MgGeTeO6 (P4_2nm), element: O by r2SCAN, initial state alone -> site-averaged O 1s BE (initial-state approximation) 527.22 eV, maximum O 1s BE difference between sites (initial-state estimate) 0.13 eV